Computed values

Sr2MgN2 in Ibam / DFT-r2SCAN / electron mass (along c) 0.37 m_e / electron mass (along b) 0.44 m_e / electron mass (along a) 0.71 m_e